Relaxed structures from a DFT study of the reaction Ti(NMe2)4 → Ti(NMe2)3* + NMe2* (dissociative adsorption) on bare monoclinic ZrO2(-111)

They can include metastable forms, forms that only their symmetry keeps from distorting, and reference structures, such as a clean host or a free molecule. Many lattices were held, and may come from another functional. Learned potentials proposed many of the starting structures, and made any amorphous part.

A slab (8 C, 24 H, 4 N, 72 O, 1 Ti and 36 Zr atoms), relaxed in r2SCAN+rVV10 with the first 36 atoms held:
145
Lattice="11.9703 0 0 -4.9808 11.1149 0 0 0 27.5" pbc="T T F"
O 8.003 3.232 6
O 2.352 6.937 6
O -3.298 10.642 6
O 10.682 0.442 6.446
O 5.032 4.147 6.446
O -0.619 7.852 6.446
O 4.436 0.532 6.537
O -1.214 4.237 6.537
O 5.106 7.942 6.537
O 8.232 0.659 6.926
Zr 9.528 2.347 6.899
O 2.582 4.364 6.926
Zr 3.877 6.052 6.899
O -3.069 8.069 6.926
Zr -1.773 9.757 6.899
O 1.8 2.027 7.142
O 8.12 5.732 7.142
O 2.47 9.437 7.142
Zr 3.832 2.599 7.155
Zr -1.819 6.304 7.155
Zr 4.501 10.009 7.155
Zr 6.307 0.128 7.431
Zr 0.589 0.353 7.428
Zr 0.657 3.833 7.431
Zr 6.909 4.058 7.428
Zr 6.976 7.538 7.431
Zr 1.258 7.762 7.428
O 5.876 2.143 7.948
O 0.226 5.848 7.948
O 6.546 9.553 7.948
O -0.562 2.257 8.149
O 5.758 5.962 8.149
O 0.108 9.667 8.149
O 8.593 3.098 8.498
O 2.943 6.803 8.498
O -2.708 10.508 8.498
O 3.781 2.952 9.132
O -1.885 6.677 9.135
O 4.449 10.361 9.143
O 6.693 0.215 9.515
O 1.038 3.907 9.509
O 7.372 7.632 9.519
O 0.245 0.291 9.742
O 6.57 4.013 9.736
O 0.911 7.731 9.737
Zr 5.548 2.069 10.046
Zr -0.127 5.791 10.064
Zr 6.222 9.472 10.057
O 4.248 0.476 10.223
O -1.4 4.166 10.191
O 4.925 7.885 10.194
Zr -0.276 2.285 10.277
Zr 6.05 6.006 10.288
Zr 0.394 9.715 10.332
Zr 8.623 3.608 10.514
Zr 2.965 7.32 10.502
Zr -2.683 11.003 10.521
O 9.735 1.715 10.59
O 4.102 5.436 10.608
O -1.559 9.146 10.635
Zr 2.797 3.845 10.727
Zr 8.454 0.125 10.754
Zr -2.827 7.527 10.796
O 1.788 1.88 11.072
O 8.094 5.6 11.097
O 2.453 9.304 11.076
O 1.669 5.7 11.24
O 7.297 1.973 11.297
O -4.002 9.388 11.345
O 4.581 2.965 11.649
O -1.135 6.609 11.65
O 5.228 10.342 11.681
O -0.276 2.752 12.298
O 6.081 6.541 12.313
O 0.454 10.257 12.358
O 8.91 3.62 12.642
O 3.274 7.374 12.662
O -2.388 11.044 12.718
O 2.449 3.802 12.803
O 8.103 0.041 12.869
O -3.152 7.482 12.935
Zr 1.404 1.862 13.341
Zr 2.021 5.78 13.328
O 0.852 7.576 13.32
Zr 2.077 9.222 13.319
Zr 7.687 2.056 13.371
Zr 7.766 5.547 13.372
Zr -3.624 9.475 13.436
Zr 4.525 3.381 13.608
O 6.56 3.873 13.643
O 0.212 0.172 13.66
O 0.095 5.192 13.714
Zr 5.161 10.711 13.661
Zr -1.107 6.975 13.751
Zr -1.206 3.552 13.889
Zr 5.137 7.262 13.911
O 6.422 8.961 13.94
O 5.79 1.523 13.962
Zr -0.606 11.1 13.961
O 3.308 1.876 14.23
O 3.931 5.371 14.236
O 9.541 1.649 14.288
O -2.357 5.388 14.362
O -1.736 9.098 14.435
O 3.942 9.169 14.381
O 0.343 2.691 14.797
O 6.66 6.362 14.812
O 0.847 9.783 14.913
H 1.879 7.467 15.557
H 1.488 5.691 15.686
N -0.176 7.003 15.895
H -3.176 7.63 15.907
C 1.243 6.719 16.043
H -3.111 10.916 16.032
N 3.966 0.079 16.207
H 2.372 1.479 16.304
Ti -0.477 9.137 16.359
H -0.538 5.012 16.525
C 2.594 0.437 16.558
H 5.905 0.806 16.618
H 4.634 2.046 16.627
H -1.924 6.097 16.714
H 7.863 8.9 16.724
H 2.296 10.214 16.654
C -0.843 6.04 16.789
C 4.868 1.001 16.892
C -3.315 8.139 16.862
H 1.551 6.706 17.096
N -2.096 8.723 17.373
H 2.409 0.308 17.63
H 8.239 7.39 17.554
C 2.166 9.751 17.631
H 2.939 8.973 17.743
H -0.552 6.202 17.836
N 0.838 9.176 17.762
H 4.775 0.91 17.985
H 2.349 10.501 18.417
C -2.331 9.195 18.726
H -3.267 9.771 18.79
C 0.738 8.486 19.034
H -0.2 7.94 19.122
H -1.518 9.836 19.075
H 1.564 7.767 19.154
H -2.433 8.353 19.432
H 0.81 9.191 19.877

A slab (8 C, 24 H, 4 N, 72 O, 1 Ti and 36 Zr atoms), relaxed in r2SCAN+rVV10 with the first 36 atoms held:
145
Lattice="11.9703 0 0 -4.9808 11.1149 0 0 0 27.5" pbc="T T F"
O 8.003 3.232 6
O 2.352 6.937 6
O -3.298 10.642 6
O 10.682 0.442 6.446
O 5.031 4.147 6.446
O -0.619 7.852 6.446
O 4.436 0.532 6.537
O -1.214 4.237 6.537
O 5.106 7.942 6.537
O 8.232 0.659 6.926
Zr 9.528 2.347 6.899
O 2.582 4.364 6.926
Zr 3.877 6.052 6.899
O -3.069 8.069 6.926
Zr -1.773 9.757 6.899
O 1.8 2.027 7.142
O 8.12 5.732 7.142
O 2.47 9.437 7.142
Zr 3.832 2.599 7.155
Zr -1.819 6.304 7.155
Zr 4.501 10.009 7.155
Zr 6.307 0.128 7.431
Zr 0.589 0.353 7.428
Zr 0.657 3.833 7.431
Zr 6.909 4.058 7.428
Zr 6.976 7.538 7.431
Zr 1.258 7.763 7.428
O 5.876 2.143 7.948
O 0.226 5.848 7.948
O 6.546 9.553 7.948
O -0.562 2.257 8.149
O 5.758 5.962 8.149
O 0.108 9.667 8.149
O 8.593 3.098 8.498
O 2.943 6.803 8.498
O -2.708 10.508 8.498
O 3.782 2.938 9.137
O -1.879 6.681 9.14
O 4.434 10.369 9.145
O 6.696 0.208 9.526
O 1.041 3.913 9.508
O 7.372 7.628 9.527
O 0.247 0.296 9.739
O 6.57 4.005 9.747
O 0.921 7.736 9.737
Zr 5.564 2.057 10.048
Zr -0.128 5.789 10.061
Zr 6.182 9.494 10.097
O 4.251 0.477 10.245
O -1.405 4.181 10.183
O 4.917 7.865 10.181
Zr -0.275 2.287 10.273
Zr 6.056 6.008 10.277
Zr 0.397 9.725 10.323
Zr 8.62 3.606 10.511
Zr 2.971 7.3 10.483
Zr -2.688 11.005 10.505
O 9.743 1.735 10.601
O 4.092 5.422 10.592
O -1.564 9.15 10.609
Zr 2.797 3.833 10.729
Zr 8.524 0.104 10.826
Zr -2.825 7.532 10.79
O 1.781 1.882 11.069
O 8.1 5.61 11.086
O 2.451 9.297 11.104
O 7.302 1.95 11.32
O 1.646 5.695 11.268
O -3.994 9.389 11.339
O 4.574 2.945 11.666
O -1.086 6.649 11.669
O 5.201 10.31 11.686
O -0.264 2.812 12.283
O 6.064 6.511 12.306
O 0.425 10.182 12.381
O 8.873 3.647 12.624
O 3.231 7.339 12.616
O -2.374 11.06 12.7
O 2.453 3.791 12.815
O -3.153 7.475 12.937
O 8.103 0.034 12.985
Zr 1.379 1.868 13.336
Zr 2.007 5.773 13.343
Zr 2.176 9.178 13.26
Zr 7.672 2.069 13.379
Zr 7.744 5.538 13.359
Zr -3.664 9.487 13.396
O 0.219 0.175 13.585
Zr 4.495 3.377 13.62
O 6.529 3.874 13.662
O 0.915 7.581 13.732
O 0.094 5.221 13.803
Zr -1.15 6.953 13.769
Zr 4.348 0.03 13.888
Zr -1.234 3.552 13.872
Zr 5.134 7.25 13.907
O 6.45 8.933 13.947
O 5.744 1.538 13.962
Zr 5.168 10.739 14.033
O 9.521 1.781 14.293
O 3.272 1.865 14.293
O 3.889 5.381 14.264
O -2.375 5.37 14.36
O 3.927 9.023 14.358
O -1.656 9.087 14.386
O 0.316 2.683 14.79
O 6.654 6.353 14.812
O 0.985 9.942 14.922
Ti -0.214 9.156 16.001
H -3.183 10.189 16.025
N -0.777 7.158 16.07
N 5.406 10.762 16.115
H 1.198 6.434 16.232
N -1.197 10.928 16.202
H 1.919 0.836 16.263
H 10.475 1.726 16.412
H -2.818 7.685 16.351
H 5.372 8.661 16.354
H -0.053 5.21 16.513
C -2.619 10.981 16.532
H 5.548 0.848 16.723
C 0.208 6.266 16.674
H 4.058 1.822 16.787
H -2.433 6.022 16.757
C -2.047 7.048 16.799
H 2.586 9.539 16.85
C 5.611 9.571 16.907
C 4.489 0.832 16.987
C 10.597 0.801 16.969
H 6.658 9.473 17.25
H -0.359 0.808 17.404
H -2.783 10.834 17.61
N 0.681 9.187 17.684
H 9.887 0.797 17.814
H 0.3 6.442 17.754
C 2.108 9.41 17.823
H 4.985 9.581 17.816
H -1.936 7.324 17.858
H 4.402 0.633 18.064
H 2.59 8.561 18.333
H 2.311 10.309 18.428
H -1.069 9.051 18.845
C 0.02 9.074 18.963
H 0.319 8.165 19.508
H 0.265 9.932 19.609

A slab (8 C, 24 H, 4 N, 72 O, 1 Ti and 36 Zr atoms), relaxed in r2SCAN+rVV10 with the first 36 atoms held:
145
Lattice="11.9703 0 0 -4.9808 11.1149 0 0 0 27.5" pbc="T T F"
O 8.003 3.232 6
O 2.352 6.937 6
O -3.298 10.642 6
O 10.682 0.442 6.446
O 5.032 4.147 6.446
O -0.619 7.852 6.446
O 4.436 0.532 6.537
O -1.214 4.237 6.537
O 5.106 7.942 6.537
O 8.232 0.659 6.926
Zr 9.528 2.347 6.899
O 2.582 4.364 6.926
Zr 3.877 6.052 6.899
O -3.069 8.069 6.926
Zr -1.773 9.757 6.899
O 1.8 2.027 7.142
O 8.12 5.732 7.142
O 2.47 9.437 7.142
Zr 3.832 2.599 7.155
Zr -1.819 6.304 7.155
Zr 4.501 10.009 7.155
Zr 6.307 0.128 7.431
Zr 0.589 0.353 7.428
Zr 0.657 3.833 7.431
Zr 6.909 4.058 7.428
Zr 6.976 7.538 7.431
Zr 1.258 7.762 7.428
O 5.876 2.143 7.948
O 0.226 5.848 7.948
O 6.546 9.553 7.948
O -0.562 2.257 8.149
O 5.758 5.962 8.149
O 0.108 9.667 8.149
O 8.593 3.098 8.498
O 2.943 6.803 8.498
O -2.708 10.508 8.498
O 3.783 2.958 9.131
O -1.883 6.68 9.143
O 4.443 10.369 9.142
O 6.695 0.205 9.517
O 1.037 3.924 9.51
O 7.376 7.618 9.518
O 0.237 0.293 9.74
O 6.57 4.014 9.743
O 0.926 7.743 9.738
Zr 6.222 9.467 10.043
Zr 5.565 2.068 10.054
Zr -0.146 5.795 10.085
O 4.26 0.47 10.227
O -1.418 4.168 10.188
O 4.921 7.882 10.178
Zr -0.276 2.302 10.265
Zr 6.062 6.011 10.287
Zr 0.384 9.716 10.332
Zr 8.604 3.583 10.533
Zr 2.975 7.309 10.486
Zr -2.687 11.011 10.496
O 9.744 1.717 10.602
O 4.105 5.434 10.613
O -1.559 9.154 10.624
Zr 2.793 3.844 10.722
Zr 8.449 0.157 10.766
Zr -2.79 7.506 10.829
O 1.78 1.897 11.036
O 8.107 5.587 11.109
O 2.452 9.31 11.1
O 7.281 1.963 11.311
O 1.662 5.716 11.272
O -3.996 9.37 11.314
O 4.55 2.918 11.656
O -1.084 6.641 11.675
O 5.221 10.324 11.667
O -0.231 2.849 12.268
O 6.099 6.579 12.302
O 0.419 10.184 12.425
O 3.28 7.369 12.64
O -2.405 11.086 12.634
O 8.904 3.595 12.671
O 2.459 3.802 12.811
O 8.11 0.067 12.888
O -3.141 7.462 12.976
Zr 1.399 1.879 13.307
Zr 2.017 5.795 13.345
Zr 2.197 9.197 13.26
Zr 7.789 5.522 13.351
Zr -3.637 9.478 13.378
Zr 7.738 2.067 13.527
O 6.511 3.856 13.507
O 0.228 0.176 13.6
Zr 4.5 3.368 13.6
Zr 5.206 10.71 13.63
O 0.937 7.633 13.689
O 0.128 5.243 13.823
Zr -1.176 3.579 13.878
Zr 5.169 7.251 13.916
Zr -0.732 11.017 13.918
Zr -1.112 7.021 13.967
O 6.456 8.952 13.987
O 5.747 1.495 14.159
O 9.708 1.609 14.153
O 3.282 1.811 14.215
O 3.911 5.365 14.252
O -1.798 9.256 14.336
O -2.378 5.33 14.363
O 3.993 9.143 14.359
O 0.362 2.683 14.783
O 6.655 6.305 14.812
O 1.342 10.185 14.946
N 7.573 2.194 15.911
Ti 6.32 0.475 16.015
H 5.702 3.224 15.979
N -0.731 6.992 16.007
H 1.339 6.715 16.121
H 7.091 4.264 16.228
N 4.33 0.266 16.325
H -2.793 7.316 16.299
C 6.698 3.26 16.431
H 9.453 1.398 16.487
H 3.857 2.334 16.516
H 9.362 3.166 16.528
H -0.481 9.28 16.607
C 8.799 2.235 16.717
C 0.426 6.479 16.685
H 0.392 5.382 16.826
C -1.915 6.923 16.829
H 2.523 1.25 16.853
H 2.531 9.015 16.862
C 3.609 1.371 16.961
H -2.051 9.965 17.03
H -2.166 5.886 17.117
C -0.967 10.147 17.059
H 6.559 3.172 17.52
H 0.547 6.933 17.684
N 2.003 10.881 17.658
H 8.569 2.225 17.79
H -1.802 7.511 17.756
C 2.493 9.527 17.824
H 3.84 1.41 18.037
H -0.662 10.23 18.111
H 3.503 9.525 18.261
H 1.842 8.953 18.502
H 6.493 1.466 18.805
C 6.912 0.462 18.924
H 7.902 0.564 19.394
H 1.289 11.033 19.635
